DFT results

Calculations on an O atom (neighbours Ga at 1.81 Å (which has 3 O), Zn at 1.96 Å (4 O), In at 2.19 Å (6 O); 3.05 Å from the defect) at an O vacancy (charge +1; the missing O was bonded to 2 Ga and 1 Zn; nearest metals Ga at 1.8 Å, Zn at 2.0 Å, Ga at 2.6 Å, Ga at 3.0 Å and Zn at 3.5 Å) in non-crystalline InGaZnO4 formed by cooling at 3 kelvin per picosecond with HSE06 on r²SCAN geometries (remark: not checked against measurements; a learned potential made the glass; this form is never the stable one in HSE06) yield a Fermi contact coupling A_iso of ¹⁷O of -55.7 MHz, a smallest-magnitude principal value of the ¹⁷O hyperfine tensor of -42.1 MHz, an intermediate-magnitude ¹⁷O A-tensor principal component of -42.7 MHz and a principal value of A(¹⁷O) with the largest magnitude of -82.4 MHz.